Simulation summary

Formula; System; Theory; Remark; Result
SiH3 adsorbed on a silicon-terminated TaSi2(10-12) slab precovered with 17.7 tantalum atoms per nm²; cell cross-section 1.53 nm^2; rev-vdW-DF2; "an adsorbed state may be short-lived; the layer has a lower arrangement that the search missed"; "shortest Si–Ta bond length between adsorbate and surface 2.56 Å; shortest H–Ta bond length between adsorbate and surface 1.96 Å; longest intra-adsorbate Si-H bond length 1.67 Å"
SiH2I2 adsorbed on bare Ta(110); coverage 0.81 per nm², reacted: split into SiH (on Ta), H (on Ta) and 2 × I (on Ta), 1 Si-H and 2 I-Si bonds opened; rev-vdW-DF2; -; shortest bond from adsorbate Si to surface Ta 2.52 Å